Computed values

Calculations on a surface F atom (bonded to Hf; accepting an H bond from O; 0.7 Å below the adsorbate-free surface's top heavy atom; one of 2 alike) beside intact adsorbed HCOOH on amorphous HfO₂ surface at a coverage of 6.7 F atoms per nm² (coverage 0.84 × 10¹⁴ cm⁻²) with r2SCAN+rVV10 (remark: one small patch, and a learned potential made the glass; the surface is metastable, as it has a lower form; at best metastable, as a reacted form is lower; a bond of the surface opens) yield a bond length F-Hf of 2.01 Å and a hydrogen-bond length from H to its acceptor (accepted from O) of 1.44 Å.